## O-precovered Ru(0001) (0.25 ML, hcp sites, 2×2), C atom (bonded to 3 H and C; C-C 1.52 Å) of intact adsorbed ZnEt2, coverage 0.57 × 10¹⁴ cm⁻²
PBEsol ΔSCF on r2SCAN+rVV10 geometries results
remark: its lab check passed, but had no case like this; at best metastable, as a reacted form is lower
core-level C 1s binding energy (from the Fermi level, calibrated to one measured line): 283.85 eV

## fluorinated (-111) surface of monoclinic HfO2 with 18.3 F atoms per nm², C atom (bonded to 4 C) of intact adsorbed dicobalt hexacarbonyl tert-butylacetylene, coverage 0.76 × 10¹⁴ cm⁻²
HSE06 ΔSCF on r2SCAN+rVV10 geometries results
remark: its lab check passed, but had no case like this; the surface is metastable, as it has a lower form; a bond of the surface opens; less sure, as electrons probably drifted into a level that the hole pulls down
core-level C 1s binding energy (from the vacuum level of the adsorbate-free surface, calibrated to one measured line): 291.32 eV

## hydroxylated α-cristobalite SiO2(101) (single silanols, 4.9 OH/nm²), C atom (in C9H22O4V; bonded to 3 H and C; one of 6 alike) of the adsorbed product of the step O-H* + VO(OiPr)3 → O-V(OH)(OiPr)3*, coverage 0.61 × 10¹⁴ cm⁻²
HSE06 ΔSCF on r2SCAN+rVV10 geometries results
remark: its lab check passed, but had no case like this; the product may have lower forms
core-level C 1s binding energy (from the vacuum level of the adsorbate-free surface, calibrated to one measured line): 290.38 eV

## clean monoclinic ZrO2(-111) surface, C atom (bonded to 2 C and 2 Co) of intact adsorbed dicobalt hexacarbonyl tert-butylacetylene, coverage 0.75 × 10¹⁴ cm⁻²
HSE06 ΔSCF on r2SCAN+rVV10 geometries results
remark: its lab check passed, but had no case like this; at best metastable, as a reacted form is lower; less sure, as electrons probably drifted into a level that the hole pulls down
core-level C 1s binding energy (from the vacuum level of the adsorbate-free surface, calibrated to one measured line): 289.00 eV

## hydroxyl-covered anatase TiO2(001) with a terminal OH density of 4.7 × 10¹⁴ cm⁻², C atom (in C2H8N, which has no bond to the surface; bonded to 3 H and N; one of 2 alike) of reacted HNMe2 (turned into C2H8N (with H from the slab, with no bond to the surface)), coverage 0.78 × 10¹⁴ cm⁻²
r2SCAN ΔSCF on r2SCAN+rVV10 geometries results
remark: the real surface's full reconstruction is left out; other products may be lower
core-level C 1s binding energy (from the vacuum level of the adsorbate-free surface, calibrated to one measured line): 292.46 eV